| formula | space group | method | remark | result |
|---|---|---|---|---|
| Ca2ZnBi2 | Cmc21 | HSE06 hybrid DFT | - | theoretical E_gap 0.38 eV |
| LaCuGe | #109 | r2SCAN meta-GGA | - | average La Bader charge 1.53 e; average Cu Bader charge -0.46 e; average Ge Bader charge -1.07 e |
| Ti2V2Ga | #12 | r2SCAN meta-GGA | With all its spins parallel, the crystal lies 54 meV per spin above this order in r2SCAN, which is far less than in the model. So its spins don't follow the model, and none of these values can be relied on | mean combined spin moment of each V atom and the polarization it induces 0.77 Bohr magnetons |
| Pd2PtZn5 | #139 | r2SCAN meta-GGA | - | ΔEf -0.48 eV atom⁻¹ |
| Na2TbHoS4 | #10 | r2SCAN meta-GGA | - | energy separation between the two highest valence bands 0.00 eV |
| MgMn6SiO12 | I41/acd | r2SCAN+U | - | ΔEf -2.32 eV atom⁻¹ |
| ScCoNiSi2 | #119 | r2SCAN meta-GGA | - | Re(ε) at 633 nm -1.7; ε″(633 nm) 11 |
| Li5ReO5 | C2/m | r2SCAN meta-GGA | - | net spin moment 0.00 μB per atom |